First-principles data

layered hexagonal (held flat) Al0.75Sc0.25N with Ca on 18.8% of the cation sites and compensating vacancies on 6.25% of the N sites (stress-free, one quasi-random Al27Sc12Ca9N45 cell) was studied in HSE06 on r2SCAN+rVV10 geometries (remark: not checked against measurements), where its valence-band-edge shift from the wurtzite phase, referenced to the anions equals 0.25 eV and its lowest unoccupied level relative to that of the wurtzite phase, aligned at the anions equals -0.15 eV.

gaseous B(NMe2)(OH)2 was studied in PBE0-D3(BJ), where its molecular dipole equals 1.76 D, its highest occupied molecular orbital (HOMO) energy equals -6.62 eV, its calculated HOMO–LUMO gap equals 6.29 eV, its zero-point correction equals 308.0 kJ/mol, its S°_298 equals 351 J/(mol K) and its harmonic frequency of the mode with the highest IR intensity equals 1583 cm⁻¹.

Within r2SCAN+rVV10//rev-vdW-DF2, the dissociation of adsorbed CH$_{3}$C(O)NCH$_{2}$ into adsorbed CH$_{3}$C(O)NCH and H on Ni(111) (remark: the same calculation in rev-vdW-DF2 missed its lab check) is found to have an E$_{a}$ from the adsorbed reactant of 0.71 eV and a saddle-point energy with respect to the gaseous reactant of -1.94 eV.

Within r2SCAN+rVV10, the hydroxylated MgO(111) surface (13.1 bridging OH per nm²) after adsorption of 1.1 HF per nm² (lateral cell area of 0.92 nm²) (remark: a rebuilt layer, which a real surface needn't reach) is found to have a valence band edge of the top half of the slab, referenced to the vacuum level of -4.30 eV and a LUMO level of the upper half of the slab relative to vacuum of -0.66 eV.

Within r2SCAN+rVV10 with HSE06 band edges, Cr$_{i}$ in 3R-molybdenum disulphide (at the chemical-potential limit giving the lowest formation energy, Δμ(Cr) = -0.43 eV (elemental reference)) (remark: a lower state may be missing; the defect may not keep this charge in a larger cell; an unsure finite-size correction; not checked against measurements) is found to have an E$_{f}$(q = +3, E$_{F}$ = E$_{VBM}$) of 0.80 eV.

the gas-phase dissociation Zr(CF3)(OMe)3 → Zr(CF3)(OMe)2 + OCH3 was studied in PBE0-D3(BJ)//ωB97X-D3(BJ) (remark: not checked against measurements), where its energy required to break the bond at T = 0 K equals 4.78 eV.

Within HSE06-D3(BJ) on r2SCAN+rVV10 geometries, one Ne atom on defective freestanding ML h-BN (single V_N) (the relaxed defect's two sides differ, and one is called the upper, in its physisorption well on the upper side) is found to have a magnetic moment from the integrated net spin density of 1 μB and a calculated occupied–unoccupied gap at the Brillouin-zone centre (71-atom periodic sheet) of 1.85 eV.

Within PBE0-D3(BJ)//ωB97X-D3(BJ), the gas-phase dissociative ionization e⁻ + P(CF3) → P + CF3⁺ + 2 e⁻ (remark: not checked against measurements) is found to have a thermochemical threshold at 0 K of 11.69 eV.

A Ga atom (bonded to 4 O at 1.83 to 1.88 Å) in melt-quenched amorphous InGaZnO$_{4}$ (quench rate 3 K/ps) (pristine, quenched model 5) was studied in r2SCAN meta-GGA (remark: such values missed their lab check; a learned potential made the glass), where its ⁷¹Ga QCC (C_Q) equals 12.3 MHz and its EFG tensor asymmetry equals 0.76.

A suspended 0.61 nm diameter [100]-oriented nanowire of niobium phosphide in I4$_{1}$md, #109 (wire stoichiometry Nb$_{3}$P$_{3}$, 6 atoms in the 1D unit cell) was studied in r2SCAN meta-GGA (remark: not checked against measurements), where its E − E$_{bulk}$ per atom at 0 K equals 1.195 eV per atom and its excess energy per unit nominal surface area at 0 K equals 1.80 J/m^2.

CoHCl* + H* → CoCl* + H$_{2}$* on CoAl(110) (Al/Co termination) was studied in harmonic transition-state theory on r2SCAN+rVV10//rev-vdW-DF2 (remark: the same calculation in rev-vdW-DF2 missed its lab check on barriers; the energy of spin polarization is rev-vdW-DF2's; the program warned about an electronic state; may be too high, as its change with spin is borrowed; only an estimate, as no saddle converged; the slab's lower magnetic state isn't used), where its 200 °C forward rate constant per site at unit coverages, log10(k/s⁻¹) equals 1.4, its 300 °C forward rate constant per site at unit coverages, log10(k/s⁻¹) equals 3.4, its 400 °C forward rate constant per site at unit coverages, log10(k/s⁻¹) equals 4.8 and its common logarithm of the rate constant of the back reaction in s⁻¹ per site, at 300 °C and unit coverages equals 12.0.

the breaking of the In-P bond in a cluster model of InP, In(OH)$_{2}$(H$_{2}$O)-PH$_{2}$, on reaction with HCl in the aqueous phase (3 additional explicit water molecules, 1 M preassociated etchant, incoming ligand binds to the metal first) was studied in DLPNO-CCSD(T)/CBS//B3LYP-D4 plus ωB97M-V/SMD solvation (remark: this method missed its lab check; the metal has fewer neighbors than in many solids, so may react far more easily than its film; the metal may hold too few waters; ωB97M-V's barriers on metals are below measured ones), where its Gibbs free energy barrier at 25 °C (largest rise from the reactants or any preceding minimum) equals 94.7 kJ/mol and its log10 of the Eyring rate constant per bond (s⁻¹) at 25 °C and 1 M preassociated etchant equals -3.8.

Within r2SCAN+rVV10, initially bare Al(111), after adsorbing 14.5 Br per nm² (0.83 nm² cell) (remark: a rebuilt layer, which a real surface needn't reach) is found to have a mean net Bader charge before modification, lifted surface Al atoms bonded to 4 added Br atoms of 0.01 e and a post-modification mean Bader charge, lifted surface Al bonded to 4 added Br of 2.37 e.

gaseous W(O)H (name: hydridooxotungsten) was studied in B2GP-PLYP-D3(BJ)//ωB97X-D3(BJ) (remark: not checked against measurements), where its IP_vert equals 8.23 eV, its adiabatic ionization potential equals 7.75 eV and its vertical electron affinity equals 1.35 eV.

the gas-phase dissociative ionization e⁻ + GaMe(NCO) → Ga(NCO)⁺ + CH3 + 2 e⁻ was studied in r2SCAN-D4//ωB97X-D3(BJ) (remark: not checked against measurements), where its thermochemical threshold at 0 K equals 10.62 eV.

Within r2SCAN meta-GGA, Al occupying Ru sites at a symmetric tilt boundary in CsCl-type RuAl (Σ = 5, boundary plane (210), tilt axis [001]) (solute coverage 0.84 atoms/nm²) is found to have a shortest Al-Ru contact of 2.47 angstrom, a d$_{min}$(Al-Al) of 2.55 angstrom and an increase in normal expansion over the pure, solute-free grain boundary of -0.02 angstrom.

Within HISS, a stack of SiO2 on the polar faces of Al0.25Ga0.75N (interface 1, the metal face, (0001), of Al0.25Ga0.75N against SiO2) (remark: one small model of the interface; the same calculation in HSE06 missed its lab check) is found to have a valence band offset, E$_{VBM}$(Al$_{0.25}$Ga$_{0.75}$N) − E$_{VBM}$(a-SiO$_{2}$) of 1.26 eV and a conduction band minimum of amorphous SiO$_{2}$ relative to the Al$_{0.25}$Ga$_{0.75}$N conduction band minimum of 2.68 eV.

Within transition-state theory on HSE06-D3(BJ)//r2SCAN+rVV10, the reaction nPrCOOH → C4H7O2* + H* (by O-H scission, opening one of the surface's Si-O bonds; nPrCOOH = butanoic acid) on methyl-functionalized amorphous SiO$_{2}$ (model of SiOCH) with 2.8 Si-CH$_{3}$/nm² and 1.4 OH/nm² (1.45 nm² supercell, gas pressure 10 Pa) (remark: r2SCAN+rVV10 missed its lab check on sticking probabilities; one patch of a glass that a learned potential made; the product can fall back, so it assumes a further step that takes 1 s; the slab may have a lower form; with estimated vibrations) is found to have a log10 of the net rate per site in s⁻¹ at 150 °C, ignoring competing reactions of -14.3, a log10 of the net rate per site in s⁻¹ at 250 °C, ignoring competing reactions of -14.4, a log10 of the net rate per site in s⁻¹ at 350 °C, ignoring competing reactions of -14.5 and a log10 of the net rate per site in s⁻¹ at 450 °C, ignoring competing reactions of -14.5.

C solute at an interstitial site of the Σ27 (1 $\bar{4}$ 1)/($\bar{1}$1 $\bar{4}$ 5) asymmetric boundary in fcc Cu, 35.4° (site ranked 2 of 65 by stability with a machine-learned interatomic potential (1 = most stable), 1.23 solute atoms/nm²) was studied in PBEsol + Landauer transport (remark: the same calculation in r2SCAN missed its lab check on pure metals' clean boundaries), where its Δγ$_{GB}$ (specific resistance change from the clean GB) equals 0.132 fΩ m², its RA product equals 0.300 fΩ m², its electron reflection coefficient R (mean) equals 25.4 % and its Landauer conductance per unit area equals 0.8459 ×10¹⁵ S/m².

a single H2O inserted into amorphous In-Ga-Zn oxide (1:3:6 cation ratio) as an intact molecule or an OH pair (charge 0, as two hydroxyls, with O bonded to Zn at 2.02 Å, Zn at 2.12 Å, In at 2.28 Å, and O bonded to Zn at 1.97 Å, Ga at 1.99 Å) was studied in r2SCAN meta-GGA (remark: a learned potential made the glass), where its maximum harmonic wavenumber ν̃_max of the defect atoms, host held fixed equals 3608 cm⁻¹ and its average Bader charge of those O atoms equals -1.29 e.

ZB AlN containing 16.7% boron (cation basis) (fully relaxed Al$_{40}$B$_{8}$N$_{48}$ supercell, one special quasi-random structure) was studied in r2SCAN meta-GGA (remark: not checked against measurements), where its ΔE vs. wurtzite (B4) equals 40.7 meV per formula unit.

Within ωB97X-D3(BJ), gaseous AlCpCl2⁻ (doublet, rearranged, anion of: dichloro(cyclopentadienyl)aluminium) is found to have a closest Al-C distance of 2.088 angstrom and a closest Al-Cl distance of 2.211 angstrom.

Within r2SCAN+rVV10, a Mo monomer on Co(0001) (remark: this method missed its lab check on metal adatoms; functionals disagree on its spin) is found to have a ΔE$_{ads}$ from the free atom (negative = exothermic) of -3.387 eV.

Within r2SCAN+rVV10, the etch step *NH + HCl(g) → Cl (on 1 Ga) + *NH-H (HCl splitting its H-Cl bond) on GaN(10$\bar{1}$0) with each surface Ga terminated by one F and each surface N by one H (periodic slab with a lateral area of 0.99 nm²) (remark: not checked against measurements) is found to have a reaction barrier measured from the adsorbed initial state of 1.89 eV, a TS energy relative to isolated reactants of 1.39 eV and an E$_{a}$,rev of 0.52 eV.

Within DFT-LDA, a brookite TiO$_{2}$ supercell of 8 formula units with 2 Ti replaced by Y and 1 O removed (most stable configuration found, fully relaxed cell) (remark: the same calculation in r2SCAN+rVV10 missed its lab check; the brookite cell is partly reconstructed; these methods wrongly put other TiO2 phases below rutile; the brookite cell's phonons weren't tested) is found to have an energy relative to rutile of -172.2 meV per formula unit.

the reaction Mo(PhEt)* + O* → Mo(cyclo[C(CHCH3)CHCHCHCHCH])* + OH* on Mo(321) (PhEt: ethylbenzene) was studied in r2SCAN+rVV10//rev-vdW-DF2 (remark: the same calculation in rev-vdW-DF2 missed its lab check), where its E$_{TS}$ − E$_{IS}$, with the reactants adsorbed separately as the initial state equals 1.75 eV.

CeO2 in Fm-3m (fluorite-type structure, in shear on (001) along [110], other stresses relaxed) was studied in r2SCAN meta-GGA, where its relative volume change at 1.4% shear strain equals 0.0 %, its relative volume change at 3.5% shear strain equals 0.1 %, its relative volume change at 7% shear strain equals 0.3 %, its relative volume change at 10.5% shear strain equals 0.8 %, its relative volume change at 14% shear strain equals 1.3 % and its relative volume change at 17.5% shear strain equals 2.1 %.

Within DFT (PBEsol), the (Pd$_{Ni}$ + V$_{Ni}$) complex in orthorhombic nickel monosilicide in Pnma, #62 (in the lowest-lying minimum on its diffusion path) (remark: a rival form or path lies close; not checked against measurements) is found to have a defect relaxation volume of 1.0 Å³.

a dangling bond of N3≡Si• type near the Si$_{3}$N$_{4}$ interface with both polar faces of Al$_{0.25}$Ga$_{0.75}$N (5.1 Å into the amorphous Si3N4 from interface 2, the N face, (000-1), of Al0.25Ga0.75N against Si3N4, total charge 0, reaction: Si-H + HF → Si-F + H2) was studied in RPBE (remark: one path at one site in one model; not checked against measurements), where its energy of the initial state with respect to a lone neutral passivated site and a free HF molecule equals 0.72 eV, its energy at the top of the reaction barrier, taking the isolated uncharged passivated site plus HF in vacuum as zero equals 2.28 eV, its final-state energy minus the summed energies of the separate neutral passivated site and gas-phase HF molecule equals 1.70 eV and its ΔE(∞), reactants and products each at infinite separation equals -0.91 eV.

Within rev-vdW-DF2, Cl atom transfer from adsorbed AlH$_{2}$Cl to the Al-terminated Al$_{3}$Ti(110) surface, leaving AlH$_{2}$* (remark: this method puts whole depositions too far uphill) is found to have a ΔE of reaction with adsorbates at infinite separation of 0.30 eV.

Within HSE06 on r2SCAN geometries, an O atom (bonded to 1 In and 2 Zn at 1.97 to 2.05 Å) in non-crystalline In–Ga–Zn oxide with [In]:[Ga]:[Zn] = 1:1:4 (pristine, quenched model 1) (remark: such values missed their lab check; a learned potential made the glass) is found to have a C_Q (e²qQ/h) of ¹⁷O of 6.34 MHz.

Ag$_{Si}$ in 4H-silicon carbide (Wyckoff 2b site, 4-fold coordinated by C, mean neighbour distance 1.89 Å) was studied in r2SCAN with HSE06 band edges, where its zero-phonon line (ZPL) for hole capture at q = -1 equals 1.69 eV, its structural relaxation energy after a defect of charge -1 captures a hole equals 0.22 eV, its average phonon energy for hole capture in charge state -1 equals 81 meV, its lower limit of the Huang-Rhys parameter for hole capture at q = -1 equals 2.7, its classical energy barrier for hole capture by multiphonon emission at charge -1 equals 2.49 eV and its FWHM at room temperature of the luminescence from hole capture by a centre of charge -1 equals 0.33 eV.